Computed values

Q: What does r2SCAN give for Ca2MgPd3Al4 intermetallic [P-4m2]?
A: The quadrupole coupling size (Mg) is 0.841 MHz and the highest NQR line (Mg) is 0.252 MHz.

Q: What does r2SCAN give for YIr4Ge6 (yttrium iridium germanide) [I-42m]?
A: The wavelength (dip in reflectance) is 430 nm and the reflectance (dip in reflectance) is 43 %.

Task: estimate the r2SCAN result for Li4Pr3Ge4 [Immm].
Answer: colour CIELAB (L*) 72, colour CIELAB (a*) 2, colour CIELAB (b*) -1 and colour CIELAB (C*) 2

Q: What does r²SCAN+rVV10 shifted to the HSE06 gap give for Cs3La2DyS6 (cesium lanthanum dysprosium sulfide) [C2/m]?
A: The refractive index at long wavelengths is 2.15, the electronic permittivity is 4.62, the refractive index at 589 nm is 2.25, the birefringence at long wavelengths is 0.071, the birefringence at 589 nm is 0.088 and the Abbe number is 15.

Q: What does r2SCAN give for Sr2Mg3Rh2 intermetallic [C2/m]?
A: The formation energy is -0.32 eV/atom.

Task: estimate the r2SCAN result for Ag5Te4 (silver telluride) [I4/m].
Answer: unscreened plasma energy of free electrons 3.58 eV, least unscreened plasma energy over polarisations 3.41 eV, lowest plasmon 1.65 eV, width of clear window above plasmon 0.00 eV, sunlight absorbed by an opaque piece 50 % and daylight through a 10 nm film 40 %

Q: What does r2SCAN give for NaSF5 [Pnma]?
A: The formation energy is -2.06 eV/atom.

Q: What does r2SCAN give for Cd5OS4 [I-4m2]?
A: The gap slope with pressure is 42.6 meV/GPa, the theoretical gap slope with log volume is -2.82 eV, the theoretical least direct gap slope with log volume is -2.82 eV and the hydrostatic bulk modulus is 66.1 GPa.

Task: estimate the r²SCAN+rVV10 result for Tl3MgPu2S6 (thallium magnesium plutonium sulfide) [C2/m].
Answer: volume 25.3 Å³/atom

Q: What does r2SCAN give for ordered ZrTiSb0.5As0.5 [I4mm]?
A: The volume is 19.1 Å³/atom.

Task: estimate the r²SCAN shifted to the HSE06 gap result for Bi2O2S [I4/mmm].
Answer: theoretical onset above band gap 0.93 eV, onset of direct absorption at 10 per μm 2.68 eV, direct absorption at 589 nm 0.00 per μm and efficiency of an ideal solar cell 0.5 μm thick by direct absorption 7.3 %

Task: estimate the r²SCAN+rVV10 result for Sr4PdBi2Sb2 (strontium palladium bismuth antimonide) [C2/m].
Answer: theoretical band gap 0.00 eV